According to r²SCAN with HSE06 band edges, Au on Zr's site in ZrO2 (space group Pca21) has a zero-phonon transition energy for hole capture by the q = -2 defect of 2.98 eV, a structural relaxation energy after a defect of charge -2 captures a hole of 1.00 eV, a mean phonon energy of the q → q + 1 hole-capture transition with q = -2 of 60 meV, a lower bound on the HR factor for hole capture at charge -2 of 16.6, a classical energy barrier for hole capture by multiphonon emission at charge -2 of 0.98 eV and a free-to-bound emission peak (radiative hole capture, initial q = -2) of 1.98 eV.
According to r2SCAN, a (1 1 0)-oriented C1 N2 Zn1 surface (space group I-42d, No. 122) (N termination above C) has a filled surface-state level above Ev of 0.61 eV and a mean in-plane tensile surface stress of -0.4 N/m.
According to HSE06, the H_i-H_i associate in alpha-SnO (space group P4/nmm, No. 129) has a (+2/0) thermodynamic transition level above the valence band edge of 0.08 eV and a (+2/0) thermodynamic transition level below the conduction band edge of 0.54 eV.
At the r²SCAN with HSE06 band edges level, the H_i defect in Ca1 Cu2 O4 (space group I41/a, No. 88) (in equilibrium with the host's decomposition products) shows a defect formation energy at the valence band maximum (q = +1) of -0.72 eV and a defect formation energy at the valence band maximum (q = 0) of 1.33 eV.
According to r2SCAN, P at infinite dilution in L12 Fe3Ge (remark: it replaces Ge) has an E_sol at the solubility limit of 0.43 eV and a relaxation volume ΔV_rel of -1.7 Å³ per solute atom.
According to r²SCAN+rVV10 with HSE06 band edges, the Ni_Zn defect in Cd1 Se2 Zn1 (space group I-42d, No. 122) has a (+1/0) thermodynamic transition level above the valence band edge of 0.29 eV, a (+1/0) thermodynamic transition level below the conduction band edge of 1.61 eV, a (0/-1) thermodynamic transition level above the valence band edge of 1.81 eV and a (0/-1) thermodynamic transition level below the conduction band edge of 0.09 eV.
According to HSE06 on a learned potential's paths, v_Ba migration in Ba1 Ge1 O3 (space group P212121, No. 19) (ion charge: 2, path: the easiest) has a migration energy of 0.99 eV.
According to r2SCAN, a random alloy of Cr0.5Nb1.5B3 (space group Cmcm) has a formation enthalpy of -0.7 eV per atom.
At the HSE06 level, a (1 0 1)-oriented Ba1 Mg2 O3 surface (space group Immm, No. 71) (a half layer of Ba termination above O, from the bulk band edges) shows a conduction band minimum below the vacuum level of -0.8 eV.
At the HSE06 level, the (001) surface of YbTaO4 (space group P2/c) (ending in half a plane of O over O, YbTa, O and 2 O, from the bulk band edges) shows a conduction band minimum below the vacuum level of 4.2 eV.
At the r2SCAN level, a (0 0 1)-oriented C2 O6 Rb1 Sm1 surface (space group C2/c, No. 15) (O termination above O and O, from the bulk band edges) (remark: 4f levels left out) shows a VBM depth below vacuum of 6.7 eV.
According to r²SCAN+rVV10, Li2ThCl8 (space group C2/m) has an exfoliation energy per unit area of 7.2 meV/Å², an exfoliation energy per atom of 42 meV atom⁻¹ and a monolayer ionization potential of 8.39 eV.
At the r2SCAN level, a random mixed crystal of Zr4.333Nb1.667Ni16Ge7 (space group Fm-3m, No. 225) shows an avg. NN spacing (Zr–Ni) of 2.79 Å, an avg. NN spacing (Zr–Ge) of 2.93 Å, an avg. NN spacing (Nb–Ni) of 2.76 Å and an avg. NN spacing (Nb–Ge) of 2.90 Å.
At the HSE06 level, the Si_La-Zr_La associate in A-La2O3 (remark: the host may rearrange around Si_La–Zr_La(+3)) shows a defect magnetic moment μ in the q = +3 state of 1 Bohr magnetons.
At the r2SCAN level, a (1 0 1)-oriented As1 Sc4 Se4 surface (space group I4/m, No. 87) (Se termination above Sc) shows an E_vac − EF of 3.8 eV.
At the r²SCAN+rVV10 level, the (110) surface of Nd3Au3Bi4 (space group I-43d) (ending in half a plane of Bi over NdAu) shows a γ_surf of 1.1 J m-2.